Simulation summary

crystal & symmetry & case & method & remark & work function Φ [eV] & experiment \\
\hline
Sc2ZrN2 & R-3m & (11-20) surface, 8.0 Å film & PBEsol & - & 3.05 & - \\
CaCu4Mg2 & - & (100) film, about 13 Å thick, orientation given in the ordered crystal's axes, with lithium in place of the outermost copper & PBEsol & - & 2.98 & - \\
TaW4Mo & P-3m1 & (10-10) surface, 11.7 Å film & PBEsol & - & 4.31 & - \\
Ni3Ge & Pmmn & (100) surface, 8.1 Å film & HSE06 & - & 4.94 & - \\
(010)-oriented Ca3Ge4Ir2 surface & C2/m & 6.4 Å thick film & r2SCAN & - & 3.88 & - \\
(11-20)-oriented PbPo2Sn surface & R-3m & 6.9 Å thick film & MS0 & - & 4.31 & - \\
Ba4InO & - & (001) film, ≈9-Å-thick layer, indices in the ordered crystal's lattice basis & LDA & - & 2.24 & - \\
BiMg5 & - & (10-10) film, thickness ≈ 8 Å, indexed as {11-20} in the underlying hexagonal cell & r2SCAN & - & 3.44 & - \\
BaPdAs & P-6m2 & (11-20) surface, 6.5 Å film & TM & - & 3.05 & - \\
MgMnSi & P4/nmm & (100) surface, 5.7 Å film & r2SCAN & doubtful & 4.24 & - \\
(110)-oriented CuHfRhZn surface & F-43m & 4.4 Å thick film & r2SCAN & - & 4.00 & - \\
(11-20)-oriented La2RhSe surface & R-3m & 6.2 Å thick film & HSEsol+SOC & - & 3.04 & - \\
(100)-oriented Si2U surface & I4_1/amd & 3.8 Å thick film & optB86b-vdW & - & 3.54 & Si2U (phase not stated): work function 3 eV (thermionic emission) \\
Ba3LaO4 & C2/m & (010) surface, 7.5 Å film & BEEF-vdW & - & 2.86 & - \\
(001)-oriented Ba2O4V surface & I4/mmm & 19.9 Å thick film & LDA & doubtful & 0.95 & - \\
(11-20)-oriented Co3FeNi2 surface & P3m1 & 4.9 Å thick film & PBEsol & - & 4.47 & - \\
BaCa2Mg2In2 & R-3m & (11-20) surface, 5.1 Å film & r2SCAN & - & 3.11 & - \\
(110)-oriented BiCaPd surface & F-43m & 11.8 Å thick film & PBEsol & - & 3.65 & - \\
(110)-oriented Pd8SSi2 surface & C2/m & 11.5 Å thick film & r2SCAN & - & 4.55 & - \\
(110)-oriented AuBa2Mg surface & P4/mmm & 11.4 Å thick film & r2SCAN & - & 2.38 & - \\
HfTiCu & P4/nmm & (110) surface, 6.5 Å film & HSE06 & - & 3.99 & - \\
NiSTe & P3m1 & sheet, 2-layer & LDA & doubtful & 4.65 & - \\
(10-10)-oriented NiPt5 surface & P-62m & 4.1 Å thick film & HSE06 & doubtful & 4.96 & - \\
(100)-oriented CaGaZn3 surface & I4mm & 8.3 Å thick film & r2SCAN & - & 3.44 & - \\